With ωB97M-V/SMD//B3LYP-D4 with no outer waters and a literature proton hydration energy, we obtain for the aqueous equilibrium [Ru(C3H4N2)(H2O)5]³⁺ ⇌ [Ru(C3H4N2)(OH)(H2O)4]²⁺ + H⁺ (ligand, in any protonation state: imidazole) (remark: this method missed its lab check; the method's mean absolute error on like measurements is 4.1 log units) a pKa at 25 °C of -6.6 and a standard Gibbs energy of reaction at 25 °C of -37.6 kJ/mol.

Calculations on the aqueous equilibrium [Ga(C5H7O2)(H2O)4]²⁺ ⇌ [Ga(C5H7O2)(OH)(H2O)3]⁺ + H⁺ (ligand, in any protonation state: acetylacetonate) with LC-ωPBE-D3(BJ)/SMD//B3LYP-D4 with no outer waters and a literature proton hydration energy (remark: the same calculation in ωB97M-V/SMD missed its lab check; the method's mean absolute error on like measurements is 4.1 log units) yield a pKa at 25 °C of 1.1.

With PBE0-D3(BJ)/SMD//B3LYP-D4 with 12 explicit outer waters, we obtain for the aqueous equilibrium C6H10NO6⁺ ⇌ C6H9NO6 + H⁺ (ligand, in any protonation state: nitrilotriacetate) (remark: the method's mean absolute error on like measurements is 1.6 log units; a structure keeps a stray imaginary mode) a pKa at 25 °C of -0.1.

Calculations on the aqueous equilibrium HF ⇌ F⁻ + H⁺ with r²SCAN-D4/SMD//B3LYP-D4 with 12 explicit outer waters (remark: the method's mean absolute error on like measurements is 2.0 log units) yield a pKa at 25 °C of 1.3.

Calculations on the solution-phase equilibrium [SeO2(OH)]⁻ ⇄ [SeO3]²⁻ + H⁺ (solvent: water) with PBE0-D3(BJ)/SMD//B3LYP-D4 with 12 explicit outer waters (remark: the same calculation in ωB97M-V/SMD missed its lab check; the method's mean absolute error on like measurements is 2.2 log units) yield a pKa at 25 °C of 7.5.

With LC-ωPBE-D3(BJ)/SMD//B3LYP-D4 with no outer waters and a literature proton hydration energy, we obtain for the solution-phase equilibrium [TaF4(OH)2]⁻ ⇄ [TaOF4(OH)]²⁻ + H⁺ (solvent: water) (remark: the same calculation in ωB97M-V/SMD missed its lab check; the method's mean absolute error on like measurements is 4.1 log units) a pKa at 25 °C of 11.7.

With r²SCAN-D4/SMD//B3LYP-D4 with no outer waters and a literature proton hydration energy, we obtain for the aqueous-phase reaction C3H4O4 = C3H3O4⁻ + H⁺ (ligand, in any protonation state: malonate) (remark: the same calculation in ωB97M-V/SMD missed its lab check; the method's mean absolute error on like measurements is 3.4 log units) a pKa at 25 °C of -0.3.

Calculations on the ionization of [Si(C6H5O2)(OH)3] in water to its conjugate base [Si(C6H4O2)(OH)3]⁻ and H⁺ (ligand, in any protonation state: catecholate) with ωB97M-V/SMD//B3LYP-D4 with 12 explicit outer waters (remark: this method missed its lab check; the method's mean absolute error on like measurements is 1.6 log units) yield a pKa at 25 °C of 4.3 and a standard Gibbs energy of reaction at 25 °C of 24.3 kJ/mol.